Calculated properties

| Crystal | Case | Method | Remark | Result |
|---|---|---|---|---|
| a-InGaZnO4 (cooling rate 3 K/ps) | Ga atom (bonded to 4 O; 3.28 Å from the defect) at an O vacancy holding one H (charge -1; as H on metal; the missing O was bonded to 2 In and 1 Zn; nearest metals In at 1.8 Å, In at 1.9 Å, Zn at 2.2 Å, Ga at 3.3 Å and Zn at 3.5 Å) | HSE06 on r²SCAN geometries | such values missed their lab check; a learned potential made the glass; it may ionize in a larger cell; metals trap two of the electrons, and in HSE06 such forms are almost never as stable as charge +1 | ⁷¹Ga NMR quadrupolar coupling parameter C_Q -11.4 MHz |
| amorphous 3:1:1 indium-gallium-zinc oxide | Ga atom (bonded to 4 O; 3.05 Å from the defect) at interstitial H (charge -1; as H on metal; nearest metals Zn at 1.6 Å, In at 2.0 Å, In at 2.7 Å, Ga at 3.1 Å and In at 3.4 Å) | LAK on r²SCAN geometries | such values missed their lab check; a learned potential made the glass; usually not the lowest form at this charge | ⁷¹Ga NMR quadrupolar coupling parameter C_Q 23.2 MHz |
| amorphous 2:3:1 indium-gallium-zinc oxide | Ga atom (bonded to 5 O; 3.81 Å from the defect) at an O vacancy holding one H (charge +1; as H on metal; the missing O was bonded to 1 In and 2 Ga; nearest metals Ga at 1.8 Å, In at 2.2 Å, Ga at 2.5 Å, Ga at 3.4 Å and Ga at 3.8 Å) | r²SCAN | such values missed their lab check; a learned potential made the glass | ⁷¹Ga NMR quadrupolar coupling parameter C_Q 22.8 MHz; EFG tensor asymmetry 0.21 |
| amorphous In-Ga oxide (In:Ga = 1:5) | Ga atom (bonded to 4 O; 2.89 Å from the defect) at an O vacancy holding one H (charge -1; as H on metal; the missing O was bonded to 1 In and 2 Ga; nearest metals Ga at 1.6 Å, In at 1.7 Å, Ga at 2.2 Å, Ga at 3.3 Å and In at 3.4 Å) | LAK on r²SCAN geometries | such values missed their lab check; a learned potential made the glass; metals trap two of the electrons, and in HSE06 such forms are almost never as stable as charge +1; includes a lasting rearrangement of the glass | ⁷¹Ga NMR quadrupolar coupling parameter C_Q 7.2 MHz |
| amorphous 1:4:1 indium-gallium-zinc oxide | Ga atom (bonded to 4 O at 1.80 to 1.98 Å), non-defective cell, melt-quench realization 6 | HSE06 on r²SCAN geometries | such values missed their lab check; a learned potential made the glass | ⁷¹Ga NMR quadrupolar coupling parameter C_Q 29.4 MHz |
| amorphous 3:2:1 indium-gallium-zinc oxide | Ga atom (bonded to 4 O; 2.70 Å from the defect) at interstitial H (charge -1; as a hydroxyl; nearest metals Ga at 2.3 Å, Ga at 2.6 Å, Zn at 2.6 Å, Ga at 2.7 Å and In at 2.9 Å) | HSE06 on r²SCAN geometries | such values missed their lab check; a learned potential made the glass; it may ionize in a larger cell; metals trap two of the electrons, and in HSE06 such forms are almost never as stable as charge +1 | ⁷¹Ga NMR quadrupolar coupling parameter C_Q 14.1 MHz |
| amorphous In-Ga oxide (In:Ga = 1:2) | Ga atom (bonded to 6 O; 3.15 Å from the defect) at interstitial H (charge -1; as H on metal; nearest metals In at 1.7 Å, In at 2.3 Å, Ga at 3.0 Å, In at 3.1 Å and Ga at 3.1 Å) | LAK on r²SCAN geometries | such values missed their lab check; a learned potential made the glass; usually not the lowest form at this charge | ⁷¹Ga NMR quadrupolar coupling parameter C_Q 23.6 MHz |
| amorphous In-Ga oxide (In:Ga = 1:1) | Ga atom (bonded to 4 O; 3.47 Å from the defect) at an O vacancy (charge 0; the missing O was bonded to 1 In and 2 Ga; nearest metals In at 1.3 Å, Ga at 1.6 Å, In at 3.5 Å, Ga at 3.5 Å and Ga at 3.5 Å) | HSE06 on r²SCAN geometries | such values missed their lab check; a learned potential made the glass; includes a lasting rearrangement of the glass; the sign means little, as η is near 1 | ⁷¹Ga NMR quadrupolar coupling parameter C_Q -10.2 MHz |
| amorphous gallium-zinc oxide (2:1 Ga:Zn) | Ga atom (neighbours O at 1.84, 1.87 and 1.87 Å; H at 1.56 Å; nearest metal Zn at 3.08 Å; 1.56 Å from the defect) at an O vacancy holding one H (charge +1; as H on metal; the missing O was bonded to 2 Ga and 1 Zn; nearest metals Ga at 1.8 Å, Zn at 2.1 Å, Ga at 2.7 Å, Ga at 3.6 Å and Ga at 3.6 Å) | HSE06 on r²SCAN geometries | such values missed their lab check; a learned potential made the glass | ⁷¹Ga NMR quadrupolar coupling parameter C_Q -19.8 MHz; EFG tensor asymmetry 0.27 |
| amorphous gallium-zinc oxide (5:1 Ga:Zn) | Ga atom (bonded to 4 O and 1 H; to 4 O without the defect; 1.78 Å from the defect) at an O vacancy holding two H (charge 0; as two H on metals; the missing O was bonded to 3 Ga; nearest metals Ga at 1.7 Å, Ga at 1.9 Å, Ga at 2.0 Å, Ga at 3.2 Å and Zn at 3.2 Å) | HSE06 on r²SCAN geometries | such values missed their lab check; a learned potential made the glass; includes a lasting rearrangement of the glass | ⁷¹Ga NMR quadrupolar coupling parameter C_Q 19.1 MHz |
| amorphous-phase Ga2O3 | Ga atom (bonded to 5 O; 3.93 Å from the defect) at interstitial H (charge -1; as H on metal; nearest metals Ga at 1.7 Å, Ga at 1.9 Å, Ga at 2.8 Å, Ga at 3.2 Å and Ga at 3.3 Å) | LAK on r²SCAN geometries | such values missed their lab check; a learned potential made the glass; usually not the lowest form at this charge | ⁷¹Ga NMR quadrupolar coupling parameter C_Q 7.9 MHz |
| amorphous gallium-zinc oxide (1:1 Ga:Zn) | Ga atom (bonded to 4 O; 2.81 Å from the defect) at an O vacancy (charge 0; the missing O was bonded to 2 Ga and 1 Zn; nearest metals Ga at 1.6 Å, Zn at 1.7 Å, Ga at 2.8 Å, Zn at 3.0 Å and Ga at 3.2 Å) | r²SCAN | such values missed their lab check; a learned potential made the glass; the sign means little, as η is near 1 | ⁷¹Ga NMR quadrupolar coupling parameter C_Q 26.5 MHz; EFG tensor asymmetry 0.95 |
| amorphous 10:1:1 indium-gallium-zinc oxide | Ga atom (bonded to 4 O; 3.72 Å from the defect) at an O vacancy (charge +2; the missing O was bonded to 2 In and 1 Zn; nearest metals Zn at 1.7 Å, In at 2.5 Å, In at 2.6 Å, In at 3.4 Å and In at 3.5 Å) | LAK on r²SCAN geometries | such values missed their lab check; a learned potential made the glass | ⁷¹Ga NMR quadrupolar coupling parameter C_Q 13.9 MHz |
| amorphous In-Ga-Zn oxide (In:Ga:Zn = 1:3:6) | Ga atom (bonded to 4 O; 3.82 Å from the defect) at interstitial H (charge -1; as H on metal; nearest metals Zn at 1.6 Å, Zn at 1.8 Å, Zn at 2.6 Å, Ga at 2.9 Å and Ga at 3.4 Å) | r²SCAN | such values missed their lab check; a learned potential made the glass; usually not the lowest form at this charge; includes a lasting rearrangement of the glass | ⁷¹Ga NMR quadrupolar coupling parameter C_Q -21.4 MHz; EFG tensor asymmetry 0.64 |
| amorphous 2:1:2 indium-gallium-zinc oxide | Ga atom (neighbours O at 1.84, 1.85 and 1.86 Å; H at 1.62 Å; nearest metal Zn at 2.95 Å; 1.62 Å from the defect) at an O vacancy holding one H (charge +1; as H on metal; the missing O was bonded to 1 In, 1 Ga and 1 Zn; nearest metals Ga at 1.9 Å, Zn at 2.2 Å, Zn at 2.7 Å, In at 3.0 Å and Ga at 3.7 Å) | LAK on r²SCAN geometries | such values missed their lab check; a learned potential made the glass | ⁷¹Ga NMR quadrupolar coupling parameter C_Q -10.2 MHz; EFG tensor asymmetry 0.64 |
| amorphous 1:2:1 indium-gallium-zinc oxide | Ga atom (bonded to 5 O at 1.87 to 2.01 Å), non-defective cell, melt-quench realization 7 | HSE06 on r²SCAN geometries | such values missed their lab check; a learned potential made the glass | ⁷¹Ga NMR quadrupolar coupling parameter C_Q -24.7 MHz |